Q: What does HSE06 on r2SCAN geometries give for an In atom (neighbours O at 2.00, 2.04, 2.13 and 2.15 Å; nearest metal Ga at 3.07 Å; 5.13 Å from the defect) at an O vacancy (charge +1; the missing O was bonded to 1 In and 2 Zn; nearest metals Zn at 2.1 Å, Zn at 2.2 Å, In at 2.2 Å, Zn at 3.5 Å and In at 5.0 Å) in amorphous InGaZnO4 of low density (5.24 g/cm³) (remark: not checked against measurements; a learned potential made the glass; this method's Ga and In couplings were 30 to 70% too small in two measured radicals; the isotropic part lacks core polarization; this form is never the stable one in HSE06)?
A: The A_iso(¹¹⁵In) is 111 MHz, the smallest-magnitude eigenvalue of the In-115 hyperfine matrix is 110 MHz, the A_mid(¹¹⁵In) (hyperfine principal value of intermediate magnitude) is 111 MHz and the largest-magnitude principal value of the ¹¹⁵In hyperfine tensor is 112 MHz.